Computed values

DFT-r2SCAN predicts that tetragonal Zn₃Pt₄MgBa₂ in P-4m2 has an orbital-resolved DOS at EF for Ba 5d (eV⁻¹ per Ba atom) of 0.41, an orbital-resolved DOS at EF for Pt 5d (eV⁻¹ per Pt atom) of 0.17 and an orbital-resolved DOS at EF for Zn 3d (eV⁻¹ per Zn atom) of 0.006. DFT-r2SCAN predicts that hexagonal Sn₃YLa₅ in P6₃/mcm has an orbital-resolved DOS at EF for La 5d (eV⁻¹ per La atom) of 0.70, an orbital-resolved DOS at EF for La 4f (eV⁻¹ per La atom) of 0.088, an orbital-resolved DOS at EF for Y 4d (eV⁻¹ per Y atom) of 1.14, an orbital-resolved DOS at EF for Sn 5s (eV⁻¹ per Sn atom) of 0.017 and an orbital-resolved DOS at EF for Sn 5p (eV⁻¹ per Sn atom) of 0.17.